Simulation summary

1. ZrSn3O8 (Pmn21): DFT-r2SCAN calculated band gap 2.1 eV